{"compound": "tetragonal ordered CoGa0.5Al0.5", "space_group": "P4/mmm, tetragonal", "system": "ε_biax = +2% in the (110) plane, all other strains zero", "method": "DFT-PBE", "mean distance to the nearest neighbour [Å]": 2.504, "shortest distance from Co to its first shell of neighbours [Å]": 2.502, "longest distance from Co to its first shell of neighbours [Å]": 2.542}
{"compound": "rhombohedral CsAuC2N2", "space_group": "R-3, rhombohedral", "method": "SCAN", "remark": "doubtful: it includes the strain energy of another functional's geometry", "energy of formation [eV/atom]": -0.18}
{"compound": "tetragonal VRu5Co4", "space_group": "P4/mmm, tetragonal", "method": "PET-OMat-S (machine-learned potential)", "lowest optical phonon at the zone centre (negative if imaginary) [cm⁻¹]": 73.77}
{"compound": "orthorhombic HfP2S6", "space_group": "Fdd2, orthorhombic", "system": "-1% isotropic strain within the (001) plane", "method": "TPSS", "remark": "doubtful", "mean electron mass [m_e]": 1.92}
{"compound": "trigonal Ga5AlN6", "space_group": "P31m, trigonal", "system": "+3% isotropic strain within the (0001) plane", "method": "DFT (LDA)", "volume [Å³/atom]": 11.8}
{"compound": "Cd2Zn2S3Se", "space_group": "P3m1", "system": "+1.5% uniaxial strain along [0001], other dimensions held", "method": "DFT-PBEsol", "calculated band gap [eV]": 0.99}
{"compound": "trigonal Pb4Nb2O9", "space_group": "P-3m1, trigonal", "method": "SCAN", "remark": "doubtful: the result may have an error that comes from the set-up or the analysis", "mean electron mass [m_e]": 0.52}
{"compound": "CoAu2AgSn4", "space_group": "P2/m", "system": "-1% uniaxial strain along [010]", "method": "DFT-PBEsol", "density of states within about 0.2 eV of the Fermi level [states/eV per atom]": 0.532, "spin polarisation near the Fermi level [%]": -8.02, "largest spin moment on one atom [μB]": 0.326, "energy relative to the unstrained cell [meV/atom]": 0.453, "uniaxial stress, positive in tension [GPa]": -0.694}
{"compound": "tetragonal Ag2GaAlS4", "space_group": "I-4, tetragonal", "method": "DFT-PBE", "remark": "doubtful: it includes the strain energy of another functional's geometry", "energy of formation [eV/atom]": -0.62}
{"compound": "tetragonal K2NiO2", "space_group": "I4/mmm, tetragonal", "system": "-1.2% isotropic strain within the (001) plane", "method": "DFT-PBEsol", "strain normal to the (001) plane [%]": 0.594}
{"compound": "tetragonal Pb2HfRuO6", "space_group": "P4mm, tetragonal", "system": "P = 10 GPa", "method": "DFT-PBE", "net moment [μB/atom]": 0.14}
{"compound": "tetragonal SrMnIn2", "space_group": "P4/nmm, tetragonal", "method": "DFT-PBEsol", "net moment [μB/atom]": 0.00}
{"compound": "tetragonal Sr2ScNbO6", "space_group": "P4/mmm, tetragonal", "method": "DFT-HSE06", "calculated band gap [eV]": 2.05}
{"compound": "ferroelectric orthorhombic HfO2", "system": "P = 8 GPa", "method": "DFT-PBE", "calculated smallest direct gap [eV]": 4.641, "experiment": "HfO2 (phase not stated) at ambient pressure: smallest direct gap = 5.9 eV"}
{"compound": "tetragonal PdFeGaAl", "space_group": "P4mm, tetragonal", "method": "DFT-PBEsol", "remark": "doubtful", "density of states within about 0.2 eV of the Fermi level [states/eV per atom]": 0.278}
{"compound": "rhombohedral CdInScO4", "space_group": "R3m, rhombohedral", "method": "DFT-PBEsol", "remark": "doubtful", "hole mass (harmonic mean over directions) [m_e]": 2.120}
{"compound": "rhombohedral AgLiTaNbO6", "space_group": "R3, rhombohedral", "system": "with the lattice vectors of NaLiTaNbO6", "method": "DFT-PBE", "calculated smallest direct gap [eV]": 2.049}
{"compound": "Ge3Si", "space_group": "P3m1", "method": "DFT-PBEsol", "lattice constant a [Å]": 3.947, "lattice constant c [Å]": 6.508, "density [g/cm³]": 4.651, "mean distance to the nearest neighbour [Å]": 2.416, "shortest distance from Si to its first shell of neighbours [Å]": 2.410, "longest distance from Si to its first shell of neighbours [Å]": 2.410}
{"compound": "In2GaAlS6", "space_group": "Cm", "method": "SevenNet-0 (machine-learned potential)", "shear modulus (Hill average) [GPa]": 20.63, "Young's modulus (Hill average) [GPa]": 54.95, "Poisson's ratio (Hill average)": 0.332, "longitudinal speed of sound in a polycrystal [km/s]": 4.534, "transverse speed of sound in a polycrystal [km/s]": 2.275, "elastic Debye temperature [K]": 272.8}
{"compound": "W2SSe3", "space_group": "P3m1", "method": "rev-vdW-DF2", "remark": "doubtful: it includes the strain energy of another functional's geometry", "energy of formation [eV/atom]": -0.64}
{"compound": "trigonal Ti2VS4Se2", "space_group": "P3m1, trigonal", "system": "-2% isotropic strain within the (0001) plane", "method": "PBE+D3(BJ)", "strain normal to the (0001) plane [%]": 1.681}
{"compound": "orthorhombic LaFeO3", "space_group": "Pnma, orthorhombic", "system": "+2.25% isotropic strain within the (010) plane", "method": "DFT-PBEsol", "remark": "doubtful", "energy relative to the unstrained cell [meV/atom]": 10.45}
{"compound": "triclinic Li2Ga2SiGe3O12", "space_group": "P1, triclinic", "system": "with the lattice vectors of Li2Al2SiGe3O12", "method": "PBE0", "calculated band gap [eV]": 5.95}
{"compound": "L12 Fe3Ni", "system": "-3.6% isotropic strain within the (111) plane", "method": "revTPSS", "net moment [μB/atom]": 1.49}
{"compound": "rhombohedral InGaZnO4", "space_group": "R3m, rhombohedral", "method": "PBE+D3(BJ)", "remark": "doubtful", "hole mass (harmonic mean over directions) [m_e]": 0.974}
{"compound": "cubic VPb3", "space_group": "Pm-3n, cubic", "method": "SevenNet-0 (machine-learned potential)", "energy of formation [eV/atom]": 0.45}
{"compound": "tetragonal Tl2CsScF6", "space_group": "I4/m, tetragonal", "method": "DFT-r2SCAN", "volume [Å³/atom]": 20.2}
{"compound": "WTe2", "system": "sheet", "method": "PET-OMAD-S (machine-learned potential)", "remark": "without LO-TO splitting", "top optical phonon [cm-1]": 244}
{"compound": "MgCu2O4", "space_group": "I41/a", "method": "GLLB-SC", "remark": "doubtful", "hole mass (harmonic mean over directions) [m_e]": 3.050}
{"compound": "orthorhombic Hf2ZrTiO8", "space_group": "Pmm2, orthorhombic", "method": "MACE-MPA-0 (machine-learned potential)", "volume [Å³/atom]": 11.2}
{"compound": "trigonal Ge2SbScTe5", "space_group": "P3m1, trigonal", "system": "+1.2% isotropic strain within the (0001) plane", "method": "DFT-r2SCAN", "calculated smallest direct gap [eV]": 0.396}
{"compound": "tetragonal CdZrO2Br2", "space_group": "P4mm, tetragonal", "system": "with the lattice vectors of PbZrO2Br2", "method": "DFT (LDA)", "mean electron mass [m_e]": 0.43}